Simulation summary

When a sheet of InGaSSe is calculated with HSEsol (remark: doubtful), the ionization energy is 6.5 eV. When Heusler TaRu2Al in No. 225 (at 15 GPa) is calculated with PET-OMat-S (machine-learned potential), the lowest optical phonon at the zone centre (negative if imaginary) is 191.8 cm⁻¹. When PdNiGe2 in No. 11 (+1.5% biaxial strain in the (010) plane) is calculated with DFT-PBE, the density of states within about 0.2 eV of the Fermi level is 0.357 states/eV per atom, the energy relative to the unstrained cell is 1.798 meV/atom and the mean in-plane stress, positive in tension is 1.052 GPa. We ran DFT-PBE on SnGe9 in No. 44 (remark: doubtful) and found that its density of states within about 0.2 eV of the Fermi level is 0.041 states/eV per atom. We ran DFT-PBE on BaReO3 in No. 221 (+1.5% biaxial strain in the (111) plane) and found that its density of states within about 0.2 eV of the Fermi level is 0.625 states/eV per atom, its energy relative to the unstrained cell is 5.452 meV/atom and its mean in-plane stress, positive in tension is 4.401 GPa. In experiments on unstrained Rb2MnF4 (K2NiF4 type, I4/mmm), a = 4.23 Å (single crystal, 300 K, X-ray diffraction) and the density is 3.95 g/cm³ (293 K, pycnometry). We ran DFT-PBEsol on Rb2MnF4 in I4/mmm (-0.75% biaxial strain in the (001) plane) and found that its lattice constant a is 4.181 Å, its lattice constant c is 13.81 Å, its density is 4.152 g/cm³, its mean distance to the nearest neighbour is 2.291 Å, its shortest distance from Mn to its first shell of neighbours is 2.091 Å and its longest distance from Mn to its first shell of neighbours is 2.106 Å. We ran SCAN on Sc3InAl2N6 in No. 156 (remark: doubtful: it includes the strain energy of another functional's geometry) and found that its formation energy is -1.5 eV per atom. We ran DFT-r2SCAN on Cs2PbSnBr6 in Fm-3m (+1.6% uniaxial strain along [001]) and found that its electron effective mass is 0.20 electron masses. When IrPtGeSi in No. 6 (-1.5% biaxial strain in the (001) plane) is calculated with DFT-PBE, the density of states within about 0.2 eV of the Fermi level is 0.156 states/eV per atom, the energy relative to the unstrained cell is 7.026 meV/atom and the mean in-plane stress, positive in tension is -4.789 GPa. We ran r2SCAN+D3(BJ)-ATM on Cs2SnBrI5 in I4mm (remark: doubtful) and found that its hole mass (harmonic mean over directions) is 0.841 m_e. We ran PBE+D3 on sodium bismuth sulfide in No. 166 (at 4.5 GPa) and found that its shear modulus (Hill average) is 34.02 GPa, its Young's modulus (Hill average) is 86.39 GPa, its elastic constant C11 is 118.0 GPa, its elastic constant C12 is 38.11 GPa and its elastic constant C13 is 44.80 GPa. As measured, PtCu3 (Pm-3m) has a = 3.717 Å (cubic). When PtCu3 in Pm-3m is calculated with DFT-PBEsol, the lattice constant a is 3.668 Å, the density is 12.97 g/cm³ and the mean distance to the nearest neighbour is 2.594 Å. We ran DFT-PBEsol on YGa2AlO6 in No. 146 and found that its volume is 10 Å³ per atom. When β-tin nitride is calculated with DFT-r2SCAN (remark: doubtful), the hole mass (harmonic mean over directions) is 2.685 m_e. We ran DFT-PBEsol on titanium monosilicide in No. 65 (-4.5% biaxial strain in the (001) plane) and found that its density of states within about 0.2 eV of the Fermi level is 0.481 states/eV per atom, its energy relative to the unstrained cell is 42.23 meV/atom and its mean in-plane stress, positive in tension is -10.81 GPa. When HfFeSi in Pnma is calculated with DFT-PBE, the magnetic moment is 0.0 μB per atom.